Computed values

DFT (r2SCAN) predicts that NdMn4Al8 (I4/mmm, No. 139) (remark: With all its spins parallel, the crystal lies 7.5 meV per spin above this order in r2SCAN, which is far less than in the model. So its spins don't follow the model, and none of these values can be relied on) has a T_N (without 4f moments) of 581 K, a mean-field ordering temperature excluding 4f moments of 840 K and a Curie–Weiss temperature excluding 4f moments of -726 K. DFT (r2SCAN) predicts that DyMn4Al8 (I4/mmm, No. 139) (remark: With all its spins parallel, the crystal lies 23 meV per spin above this order in r2SCAN, which is far less than in the model. So its spins don't follow the model, and none of these values can be relied on) has a T_N (without 4f moments) of 709 K and a min. magnon speed of 53 km/s. DFT (r2SCAN) gives TbCo2Ge2 (I4/mmm, No. 139) a T_N (without 4f moments) of 127 K, a mean-field ordering temperature excluding 4f moments of 183 K, a Curie–Weiss temperature excluding 4f moments of -258 K, an energy span of the magnon dispersion of 224 meV, a maximum magnon velocity of 96 km/s and a min. magnon speed of 34 km/s.